Computed values

copper cadmium gallium telluride CuCd₂GaTe₄ in No. 121 | r2SCAN+rVV10 | n-type DOS effective mass: 0.087 m_e | N_C (300 K): 6.5e+17 cm^-3 | spacing of the two lowest CBs: 1.38 eV | m_h: 0.62 m_e | hole DOS mass m_dh: 1.5 m_e | effective DOS N_v (T = 300 K): 4.8e+19 cm^-3
ordered SrAu₂In₀.₅Ga₁.₅ in No. 115 | r²SCAN | ρλ along the worst axis: 33.6 ×10⁻¹⁶ Ω m²
La3In4Ge in I4/mcm | r²SCAN | reflectance at 450 nm: 52 % | reflectance at 550 nm: 51 % | reflectance at 633 nm: 50 % | reflectance at 650 nm: 50 %
iridium tungsten telluride IrWTe₄ in No. 8 | r2SCAN+rVV10 | main component V_zz of the EFG tensor at W: 9.16 ×10²¹ V/m² | asymmetry parameter η of the W EFG tensor: 0.98
PtRhTe4 in P2/m | r2SCAN+rVV10 (remark: metallic, and in good metals electrons carry most of the heat) | bulk/shear modulus ratio: 1.82 | longitudinal sound velocity: 3.37 km s⁻¹ | transverse sound velocity: 1.90 km s⁻¹ | average elastic wave velocity v_m: 2.11 km s⁻¹ | Debye temp.: 216 K | minimum lattice thermal conductivity: 0.47 W/m-K
Rb2Ca2BiP in P4mm | r2SCAN+rVV10 | formation energy per atom: -0.90 eV atom⁻¹
C₃H₂O₄ in No. 92 | r2SCAN+rVV10 | V/N: 10.5 Å^3/atom
hafnium aluminum carbide Hf₅Al₃C in No. 193 | r²SCAN | ρλ along the worst axis: 30.5 ×10⁻¹⁶ Ω m²
PN₂H in No. 19 | r²SCAN | K_0: 67 GPa
intermetallic Fe₅Ni₄ in No. 139 | r2SCAN with spin–orbit coupling | orbital magnetic moment of nickel with spins along c: 0.041 μ_B | m_L(Ni) with spins along the a direction: 0.050 μ_B
CaB12C2 in Imma | r²SCAN | number of electrons in occupied 2p states per B atom: 2.4 | number of electrons in occupied 2p states per C atom: 3.2 | occupied C 2p band center relative to the valence band maximum: -3.56 eV
NbZnGaAl in I-4m2 | r²SCAN | plasma energy: 4.24 eV | root-mean-square Fermi velocity: 5.67 ×10⁵ m/s | λ × ρ_0: 16.0 ×10⁻¹⁶ Ω m² | min. plasma freq.: 4.19 eV | max. plasma freq.: 4.35 eV | resistivity scaling figure of merit ρλ for the best axis: 15.4 ×10⁻¹⁶ Ω m²
niobium phosphide Nb₇P₄ in No. 12 | r²SCAN | number of electrons in occupied 4d states per Nb atom: 4.4 | band center ε_4d − E_F of occupied Nb states: -2.98 eV | number of electrons in occupied 3p states per P atom: 3.5 | band center ε_3p − E_F of occupied P states: -4.99 eV
Ti3Mn2Al3 in Immm | r²SCAN | number of electrons in occupied 3d states per Ti atom: 3.0 | band center ε_3d − E_F of occupied Ti states: -1.52 eV | number of electrons in occupied 3d states per Mn atom: 5.8 | band center ε_3d − E_F of occupied Mn states: -2.33 eV | number of electrons in occupied 3p states per Al atom: 2.5 | band center ε_3p − E_F of occupied Al states: -2.93 eV
lithium cerium silver selenide Li₃Ce₂AgSe₆ in No. 12 | r2SCAN shifted to the HSE06 gap | static refractive index n(0): 2.94 | ion-clamped dielectric constant: 8.67 | 589 nm refractive index: 2.46 | long-wavelength Δn: 0.279 | birefringence at 589 nm: 0.810 | absorption threshold for vertical transitions at α = 1 μm⁻¹: 1.52 eV
C₃₄H₂₂F₄ in No. 2 | r²SCAN | bandgap (r2SCAN, SOC not included): 2.15 eV
CuAsSe₂ in No. 62 | r2SCAN with spin–orbit coupling | valence-band spin splitting: 0.00 meV | coefficient α of the SOC-induced valence-band spin splitting: 0.00 eV Å | SOC-induced conduction-band spin splitting: 0.00 meV | spin-splitting coefficient α for conduction electrons: 0.00 eV Å
Cu2HfTeS2 in C2/m | r²SCAN | main component V_zz of the EFG tensor at Hf: 11.7 ×10²¹ V/m² | asymmetry parameter η of the Hf EFG tensor: 0.71 | abs(C_Q) for Hf: 950 MHz | highest nuclear quadrupole resonance frequency of hafnium: 193 MHz | main component V_zz of the EFG tensor at Te: -10.7 ×10²¹ V/m² | asymmetry parameter η of the Te EFG tensor: 0.77
titanium cobalt rhodium silicide TiCoRhSi in No. 216 | r²SCAN | net magnetization: 0.50 μB/atom
ordered Y₃PTe₁.₅S₀.₅ in No. 12 | r2SCAN+rVV10 | lightness (L*): 60 | CIELAB a* (+ red, − green): 3 | b* (CIELAB color): 5 | chroma in the CIE L*a*b* colour space: 6
manganese chromium vanadium telluride MnCr₂VTe₆ in No. 146 | r2SCAN+rVV10 | ρλ along the worst axis: 57.5 ×10⁻¹⁶ Ω m² | degree of spin polarization of the current: 59 %
intermetallic La₁₁Mg₉Ag₄ in No. 65 | r²SCAN | saturation magnetization: 0.009 T | P(E_F): 1 %
calcium lanthanum selenide CaLa₆Se₈ in No. 225 | r2SCAN+rVV10 | distance between the nearest calcium and selenium atoms: 2.97 Å | distance between the nearest lanthanum and selenium atoms: 3.03 Å
gallium oxide Ga₂O₃ in No. 60 | r²SCAN | mean Ga Bader volume: 7.2 Å3 | mean O Bader volume: 10.9 Å3